Computed values

With HSE06 hybrid DFT, we obtain for interstitial Cr in diamond-cubic Ge (Fd-3m) (at the measured lattice, charge +1, spin 5/2, about Td symmetry, nucleus: Ge with 4 Ge at 2.43 to 2.51 Å and 1 Cr at 2.58 Å, 2.58 Å from the atom with the most spin, mean of 4 alike) (remark: the isotropic part lacks core polarization) an isotropic hyperfine coupling A_iso of the ⁷³Ge nucleus of 3.16 MHz and an anisotropic ⁷³Ge hyperfine coupling constant b (A∥ = a + 2b) of 0.32 MHz.